Simulation summary

When Mo-site Ta in molybdenum diphosphide (P63/mmc) (1 of 8 replaced) is calculated with LAK (remark: doubtful: it includes the strain energy of another functional's geometry), the substitution energy is -0.02 eV. We ran r²SCAN on a (100)-oriented surface of silver indium selenide (P4/nmm) (5.9 Å thick) and found that its work function is 4.87 eV.